Formula; Case; Method; Remark; out-of-plane IR intensity per cell [km/mol]
otherwise H-covered Si(110); band of the Si-H stretch of SiH bonded to three Si (4 modes per cell) at the reacting site after the step SiCl4(g) → SiCl3* + Cl* (at two bonded surface atoms (bare Si and bare Si)), 1.3 nm² cell; rev-vdW-DF2; "not checked against measurements; the product may have lower forms"; 13
α-cristobalite SiO2(101) with 4.9 single silanols per nm²; "band of the bend of OH bonded to Si (the higher in wavenumber of 2 such; one mode per cell) at the reacting site after the step Zn-O-H* + Hf(NMe2)4 → Zn-O-Hf(NMe2)3* + HNMe2 (earlier: ZnMe2 binds at O-H and loses Me as CH4, then H2O replaces the grafted group's Me with OH, releasing CH4), 1.6 nm² cell"; r2SCAN+rVV10; "not checked against measurements; the product may have lower forms"; 26
amorphous InGaZnO4 slab bearing 6.9 OH per square nanometer of surface; "band of the bend of OH bonded to Ga and In (the higher in wavenumber of 2 such; one mode per cell) at the reacting site after the step O-H* + O-Si(SiCl3)Cl2* → (O)2Si(SiCl3)Cl* + HCl (earlier: Si2Cl6 binds at O-H and loses Cl as HCl; SiCl3 = trichlorosilyl), slab model with a cell area of 1.2 nm²"; rev-vdW-DF2; "not checked against measurements; one small patch, and a learned potential made the glass; the product may have lower forms"; 0.6
β-Si3N4(0001) surface terminated with 6.0 NH2 and 6.0 NH per nm²; "band of the Si-N stretch of NH2 bonded to Si (mixed with the motion of the slab's own bonds; 4 modes per cell) at the reacting site before the step N-H* + HfCl4 → N-HfCl3* + HCl, slab model with a cell area of 1.5 nm²"; r2SCAN+rVV10; not checked against measurements; 88
(2×1)-O on Mo(110), 0.5 ML, threefold hollow adsorption; "band of the in-plane vibration of H bonded to three Mo (mixed with the up-and-down vibration of H bonded to three Mo; the higher in wavenumber of 2 such; one mode per cell) at the reacting site after the step H2O → OH* + H* (H2O dissociates at a bond to H), slab model with a cell area of 1.1 nm²"; rev-vdW-DF2; "not checked against measurements; the product may have lower forms"; 0.8
bare GaN(10-10); "band of the skeletal bend at N bonded to two C and two Ga (mixed with the skeletal bend at Ga bonded to four N; the lower in wavenumber of 2 such; one mode per cell) at the reacting site after the step Hf(NMe2)4 → Hf(NMe2)3* + NMe2*, 1.0 nm² cell"; r2SCAN+rVV10; "not checked against measurements; the product may have lower forms"; 0.0
hydroxylated (-111)-oriented monoclinic HfO2 surface with 2.3 × 10¹⁴ terminal and 2.3 × 10¹⁴ bridging OH per cm²; "band of the bend of OH bonded to Hf and Ru (the higher in wavenumber of 2 such; one mode per cell) at the reacting site after the step O-H* + Ru(EtCp)(dmpd) → O-Ru(EtCp)* + Hdmpd (dmpd = 2,4-dimethylpentadienyl), slab model with a cell area of 1.3 nm²"; DFT (PBEsol); "not checked against measurements; the product may have lower forms"; 21
bare rutile SnO2(110); "band of the symmetric Hf-O stretch of O bonded to Hf and two Sn (mixed with the skeletal bend at Sn bonded to six O; one mode per cell) at the reacting site after the step HfCl4 → HfCl3* + Cl*, slab model with a cell area of 1.3 nm²"; rev-vdW-DF2; "not checked against measurements; the product may have lower forms"; 58
α-Al2O3(0001) (hydroxylated, bridging OH: 15.3 nm⁻²); band of the bend of OH bonded to two Al (2 modes per cell) at the reacting site before the step O-H* + O-Hf(OH)3* → (O)2Hf(OH)2* + H2O (earlier: HfCl4 binds at O-H and loses Cl as HCl, then H2O replaces the grafted group's Cl with OH, releasing HCl (three times)), slab model with a cell area of 1.4 nm²; rev-vdW-DF2; not checked against measurements; 24
Ge(111), with one H on each top Ge atom; band of the symmetric Si-C stretch of CH3 bonded to Si (one mode per cell) at the reacting site after the step Ge-H* + SiMe3(NMe2) → Ge-SiMe3* + HNMe2, 1.2 nm² cell; DFT (PBEsol); "not checked against measurements; the product may have lower forms"; 5.4
bare Ru(0001) surface; "band of the antisymmetric Ti-N stretch of N bonded to two C, Ru and Ti (mixed with the skeletal bend at N bonded to two C, Ru and Ti; one mode per cell) at the reacting site after the step Ti(NMe2)4 → Ti(NMe2)3* + NMe2*, slab model with a cell area of 1.0 nm²"; r2SCAN+rVV10; "not checked against measurements; the product may have lower forms"; 0.3